Calculated properties

Within DFT-LDA, Hf₃Nb₃CrN₇ in Cm, monoclinic is found to have a lattice parameter along the a axis of 10.24 Å, a unit-cell parameter b of 3.116 Å, a lattice parameter c of 9.256 Å, a crystallographic density D_x of 10.89 g/cm^3, an average nearest-neighbor distance of 2.111 Å and a β (conventional cell) of 94.96 deg.
Within GGA-PBEsol, CoPt2Cu2 in R3m is found to have a net magnetization of 0.39 μB/atom.